First-principles data

r2SCAN predicts that Zr4PtSi4 (C2/m) has an electrical resistivity at 300 K of 41.3 μΩ cm.